LAK gives MgZrPt<sub>2</sub>Sb<sub>2</sub> (space group P-4m2) a theoretical smallest vertical gap minus band gap with the Lebeda–Aschebrock–Kümmel (LAK) functional of 0.00 eV. LAK gives TlCrS<sub>2</sub> (space group R-3m) a theoretical smallest vertical gap minus band gap with the Lebeda–Aschebrock–Kümmel (LAK) functional of 1.12 eV. LAK predicts that Cs2HgCl2 (space group P4/nmm) has a theoretical smallest vertical gap minus band gap with the Lebeda–Aschebrock–Kümmel (LAK) functional of 1.30 eV. LAK gives AgZnVO<sub>4</sub> (space group Pc) a theoretical smallest vertical gap minus band gap with the Lebeda–Aschebrock–Kümmel (LAK) functional of 0.04 eV. LAK predicts that K<sub>4</sub>ZnP<sub>2</sub> (space group R-3m) has a theoretical smallest vertical gap minus band gap with the Lebeda–Aschebrock–Kümmel (LAK) functional of 0.07 eV. LAK gives hexagonal Ge2Sb2Te5 (space group P-3m1) a theoretical smallest vertical gap minus band gap with the Lebeda–Aschebrock–Kümmel (LAK) functional of 0.00 eV. LAK gives Tl<sub>2</sub>Cu<sub>2</sub>SnS<sub>4</sub> (space group Ibam) a theoretical smallest vertical gap minus band gap with the Lebeda–Aschebrock–Kümmel (LAK) functional of 0.32 eV. LAK predicts that Heusler Ru<sub>2</sub>TiSn (space group Fm-3m) has a theoretical smallest vertical gap minus band gap with the Lebeda–Aschebrock–Kümmel (LAK) functional of 0.13 eV. LAK gives LiTaNi<sub>2</sub>Sb<sub>2</sub> (space group I-42d) a theoretical smallest vertical gap minus band gap with the Lebeda–Aschebrock–Kümmel (LAK) functional of 0.14 eV.